Calculated properties

(11-20) rhombohedral TiIr2RhAl4 surface (R-3m), d_slab = 4.3 Å by PBEsol+DMFT (remark: not the ground state) → largest lasting moment of a d shell in the paramagnet 0.190 μB, largest instantaneous moment of a d shell 1.558 μB, mass enhancement of the quasiparticles 1.085
monoclinic Co2PtNi3Al6 (P2/m) by r2SCAN+rVV10 → density of states within about 0.4 eV of the Fermi level 0.330 states/eV per atom, spin polarisation near the Fermi level 5.26 %, largest spin moment on one atom 1.034 μB
MoIr3 (P63/mmc), (10-10) surface, 9.5 Å film by DFT-LDA (remark: doubtful: it includes the strain energy of another functional's geometry) → surface energy 3.75 J/m²
wolframite-type ScTaO4 (P2/c), Ru(Sc), on 1 of 4 sublattice sites by hybrid DFT (HSE06) → calculated widest gap near the Fermi level 2.276 eV, calculated gap between filled and empty levels 2.276 eV, net spin moment of the cell 1 μB, largest spin moment on one atom 0.728 μB